First-principles data

Calculations on Mg4ZnS2Se3 [#44] with r2SCAN yield a first-shell Se bond distance (max.) of 2.573 Å.

With PBEsol, we obtain for CdAl4As4S [R3m] (+0.5% biaxial strain in the (10-10) plane) a strain energy of 0.476 meV/atom and an average in-plane stress (tensile positive) of 0.657 GPa.

With r2SCAN, we obtain for Pb5Se3Te2 [#71] (remark: without LO-TO splitting) a highest phonon wavenumber at q = 0 (without LO–TO splitting) of 139 cm⁻¹.

With r2SCAN, we obtain for Lu3ScS4F4 [#107] a volume of 15.0 Å³/atom.

With PBEsol0, we obtain for In6AlP6Sb [#160] a volume of 25.3 Å³/atom.

Calculations on CuGaC4N4 [#215] (+0.75% strain applied along the [111] axis) with PET-OMat-S (machine-learned potential) yield a volume of 20.2 Å³/atom.

With TM, we obtain for CdSnSb2 [I-42d] a calculated band gap Eg of 0.00 eV.

With HSE06, we obtain for BiAlO3 [#8] a calculated band gap Eg of 3.34 eV.

Calculations on Cd2B [#164] (keeping the Mg2B lattice) with r2SCAN yield a DOS near EF (about ±0.2 eV) of 0.281 states/eV per atom, a Drude plasma energy ħω_p averaged over directions of 7.822 eV, a bare in-plane plasma frequency ωp,ab of 8.143 eV, a Drude plasma energy ħω_p along the c axis of 7.136 eV, a direction-averaged resistivity scaling figure of merit (ρ0λ) of 10.06 10⁻¹⁶ Ω m² and a basal-plane ρλ of 9.351 10⁻¹⁶ Ω m².

With PBEsol, we obtain for MgCdTe2 [#115] (under 1.5 GPa) a volume of 32.6 Å³/atom.

With r2SCAN, we obtain for IrPt4 [#87] a volume of 15.1 Å³/atom.

Calculations on Cs2CaMgAs2 [#115] with PBEsol yield an electron effective mass m* of 0.19 m_0.